Crystal; Space group; Case; Functional; Remark; Result
Tl₂Ga₂Se₃Te; R3m, No. 160; -; SCAN+rVV10; -; formation energy per atom -0.31 eV atom⁻¹
Ni₂AuCu₃; P4/mmm, No. 123; -; r2SCAN; -; V/N 12.1 Å^3/atom
ZnHgSn₂O₆; R3, No. 146; -; mBJ; -; calculated smallest direct gap 1.909 eV
ZrTiN₂; R3̄m, No. 166; -; OFR2; -; formation energy per atom -1.94 eV atom⁻¹
AuCuIn₂Se₄; I4̄, No. 82; -; PET-OMAD-S (machine-learned potential); -; formation energy per atom -0.32 eV atom⁻¹
MgTiIrGa; F4̄3m, No. 216; -; TM; doubtful; conduction-band effective mass 1.02 mₑ
PtPdSi; F4̄3m, No. 216; -; PET-OMAD-S (machine-learned potential); -; V/N 15.1 Å^3/atom
Cd₂Zn₃Se₃Te₂; R3m, No. 160; +1% (112̄0) biaxial strain; r2SCAN; -; lowest q = 0 optical phonon frequency ν_opt (minus sign if imaginary) 25.81 1/cm
Zr₂PbGeS₆Se₂; Cm, No. 8; -; HSE06+D3(BJ); -; calculated energy band gap 1.07 eV
Y₃GaN; Pm3̄m, No. 221; -; PBEsol; -; V/N 20.7 Å^3/atom
Li4HgN2; R-3m; -; PET-OMAD-S (machine-learned potential); -; bulk modulus B 67 GPa
full-Heusler ScCo₂Sn; -; P = 5 GPa; PBEsol; -; lowest q = 0 optical phonon frequency ν_opt (minus sign if imaginary) 198.4 1/cm
LiHF; C2/m; -; PET-MAD-S 1.6 (machine-learned potential); -; formation energy per atom -2.05 eV atom⁻¹
MgAgBr3; R-3; -; r2SCAN; -; hole effective mass (harmonic mean over directions) 1.303 mₑ
ScAl2CNO; R-3m; -3% uniaxial strain along [11-20]; SevenNet-l3i5+D3(BJ) (machine-learned potential); -; lowest q = 0 optical phonon frequency ν_opt (minus sign if imaginary) 105.0 1/cm
TaCo2Al; Fm-3m; -2.25% biaxial strain in the (001) plane, other dimensions held; r2SCAN; -; "⟨dNN⟩ 2.526 Å; minimum distance from Ta to its nearest neighbors 2.526 Å; longest Ta bond length in the first coordination shell 2.526 Å"
RbKCa₂Sb₂; P4mm, No. 99; -; PBEsol; -; εs 12.8
SrC₂N₂Se₂; C2/c, No. 15; -; LDA; -; V/N 18.6 Å^3/atom
RbAgH₂Br₄; I222, No. 23; -; r2SCAN+D3(BJ); -; conduction-band effective mass 0.38 mₑ
SnNbS₃Se; P3m1, No. 156; -; rVV10; -; bulk modulus B 41 GPa
wurtzite-stannite Cu₂CdSiS₄; -; -; r2SCAN; -; longest Cd bond length in the first coordination shell 2.559 Å
Cu₂ZnSnSe₂S₂; Fmm2, No. 42; superlattice with a 1 + 1 repeat; PBEsol; -; "lattice thermal conductivity at room temperature, averaged over x, y and z 8.803 W/m-K; mean κ_lat of the monoisotopic crystal at room temperature 8.948 W/m-K"
Mg₂La; Fd3̄m, No. 227; -; SevenNet-l3i5 (machine-learned potential); -; lowest q = 0 optical phonon frequency ν_opt (minus sign if imaginary) 20.04 1/cm
Cu₂ZnSnO₄; C2/m, No. 12; -; r2SCAN; -; "cell length a 11.70 Å; unit cell dimension b 3.159 Å; lattice parameter c 5.459 Å; theoretical density 6.269 g/cm³; ⟨dNN⟩ 1.894 Å; conventional unit cell angle β 99.78 °"